## bare Ge(100), with buckled dimers (p(2×2)), surface Ge atom (bonded to 3 Ge, and to C of the adsorbate; 0.4 Å below the adsorbate-free surface's top heavy atom) beside the adsorbed product of the step AlMe3 → AlMe2* + Me*, coverage 0.78 per nm²
r2SCAN on r2SCAN+rVV10 geometries results
remark: the product may have lower forms
ground-state partial charge on Ge from Bader analysis: 0.42 e
net Bader charge of the core-ionized germanium atom, core-hole charge included: 0.10 e